Simulation summary

r²SCAN, without spin-orbit coupling, over all directions predicts that SrGe2O5 in #15 has a CBM effective mass of 0.45 m₀.